Computed values

1. InBa₃Se₄Cl [I4/mcm]: hybrid DFT (HSE06) theoretical band gap 3.3 eV